Li3CoO4 (space group Cmmm) by HSE06 (remark: not the ground state; doubtful) => conduction-band effective mass 1.23 m_0